GGA-PBEsol run on Ca3Cu2Ga9 in C2/m, neutral Ga vacancy (6-fold site), 28-atom cell finished: density of states N(E) averaged over approximately E_F ± 0.4 eV = 0.306 states/eV per atom
HSE run on ordered W0.6Mo0.4Si2 in No. 139, silicon-site arsenic (site 3 of 5), 5% As-doped finished: density of states N(E) averaged over approximately E_F ± 0.4 eV = 0.121 states/eV per atom
GGA-PBEsol run on Mg-In-Bi compound Mg2InBi in No. 123, bismuth-site tin, sublattice concentration 1/8 finished: density of states N(E) averaged over approximately E_F ± 0.4 eV = 0.389 states/eV per atom
r²SCAN+D3(BJ) run on titanium tin sulfide TiSn2S6 in No. 162 (remark: doubtful: the average over energy may be far from the value at the Fermi level itself, and can even change the other way) finished: density of states N(E) averaged over approximately E_F ± 0.4 eV = 0.106 states/eV per atom
SCAN+rVV10 run on Fe-Co compound Fe3Co in No. 139, neutral cobalt vacancy, periodic cell with 32 atoms finished: density of states N(E) averaged over approximately E_F ± 0.4 eV = 0.601 states/eV per atom, electron spin polarization in an energy window around E_F = -50.31 %, total spin moment m_s of the cell = 76.56 Bohr magnetons, highest spin magnetic moment among all atomic sites = 2.841 Bohr magnetons
OFR2 run on Nb4Mn4Ru4Al3Ga in P-43m finished: density of states N(E) averaged over approximately E_F ± 0.4 eV = 0.780 states/eV per atom, electron spin polarization in an energy window around E_F = -73.93 %, highest spin magnetic moment among all atomic sites = 1.021 Bohr magnetons
LDA run on CuCaBN in No. 129 finished: density of states N(E) averaged over approximately E_F ± 0.4 eV = 0.266 states/eV per atom
GGA-PBEsol run on lanthanum nickel nitride La2NiN2 in No. 139, nitrogen-site carbon, sublattice concentration 1/10 (remark: doubtful: the average over energy may be far from the value at the Fermi level itself, and can even change the other way) finished: density of states N(E) averaged over approximately E_F ± 0.4 eV = 0.506 states/eV per atom
HSE run on V3Co in Pm-3n, Cr substituting for V, 1 in 24 finished: density of states N(E) averaged over approximately E_F ± 0.4 eV = 0.590 states/eV per atom
GGA-PBEsol run on Ba-Sr-Ca compound Ba8Sr2Ca in No. 2, neutral strontium vacancy, periodic cell with 33 atoms finished: density of states N(E) averaged over approximately E_F ± 0.4 eV = 1.530 states/eV per atom
GGA-PBEsol run on GaBPSb in Cm, neutral B vacancy (site 3 of 3), 24-atom cell finished: density of states N(E) averaged over approximately E_F ± 0.4 eV = 0.163 states/eV per atom
GGA-PBEsol run on Co2FeSi in P4/mmm, Ni substituting for Fe, 1 in 8 finished: density of states N(E) averaged over approximately E_F ± 0.4 eV = 0.837 states/eV per atom, electron spin polarization in an energy window around E_F = -46.23 %, total spin moment m_s of the cell = 38 Bohr magnetons, highest spin magnetic moment among all atomic sites = 2.732 Bohr magnetons
HSEsol run on Mg-Pt-Pd-Ag compound Mg4Pt2PdAg in No. 166 finished: density of states N(E) averaged over approximately E_F ± 0.4 eV = 0.285 states/eV per atom
GGA-PBEsol run on La-Rh-Ag-In compound La3RhAg2In3 in No. 157, neutral antisite indium on the silver sublattice, periodic cell with 27 atoms finished: density of states N(E) averaged over approximately E_F ± 0.4 eV = 0.832 states/eV per atom
OFR2 run on Rh-Cu-Al compound RhCu3Al6 in No. 156 finished: density of states N(E) averaged over approximately E_F ± 0.4 eV = 0.191 states/eV per atom
BEEF-vdW run on titanium nickel silicide TiNiSi4 in No. 12, neutral antisite nickel on the titanium sublattice, periodic cell with 36 atoms finished: density of states N(E) averaged over approximately E_F ± 0.4 eV = 0.377 states/eV per atom
mBEEF run on skutterudite Ru4PrP12 finished: density of states N(E) averaged over approximately E_F ± 0.4 eV = 0.504 states/eV per atom, electron spin polarization in an energy window around E_F = 47.45 %, highest spin magnetic moment among all atomic sites = 2.134 Bohr magnetons
r²SCAN run on Ba5SnGe2 in Fmmm, Ca substituting for Ba (14-fold site), 1 in 20 finished: density of states N(E) averaged over approximately E_F ± 0.4 eV = 0.391 states/eV per atom
r²SCAN run on Y8PSe4S3 in No. 166, neutral antisite phosphorus on the selenium sublattice (site 1 of 2), periodic cell with 32 atoms finished: density of states N(E) averaged over approximately E_F ± 0.4 eV = 0.373 states/eV per atom
BEEF-vdW run on Hf8CN4 in No. 166, hafnium-site tungsten (3-fold site), sublattice concentration 1/32 finished: density of states N(E) averaged over approximately E_F ± 0.4 eV = 0.445 states/eV per atom
r²SCAN run on La5Ti2O12 in C2/m, neutral Ti vacancy, 38-atom cell finished: density of states N(E) averaged over approximately E_F ± 0.4 eV = 1.030 states/eV per atom
r²SCAN run on Sc4SbTe3 in No. 65, antimony-site bismuth, sublattice concentration 1/4 finished: density of states N(E) averaged over approximately E_F ± 0.4 eV = 0.687 states/eV per atom
r²SCAN run on SrFe12O19 in P63/mmc (remark: doubtful: the average over energy may be far from the value at the Fermi level itself, and can even change the other way) finished: density of states N(E) averaged over approximately E_F ± 0.4 eV = 0.304 states/eV per atom, electron spin polarization in an energy window around E_F = -15.24 %
r²SCAN+SOC run on HfWTi2O8 in P-4m2, Mo substituting for W, 1 in 4 finished: density of states N(E) averaged over approximately E_F ± 0.4 eV = 0.289 states/eV per atom